DFT results

Task: estimate the r2SCAN-D4//ωB97X-D3(BJ) result for the gas-phase dissociative electron attachment e⁻ + CF3COMe → CH3C(O)CF2 + F⁻ (parent molecule: 1,1,1-trifluoroacetone) (remark: not checked against measurements).
Answer: thermodynamic threshold (T = 0 K) 1.44 eV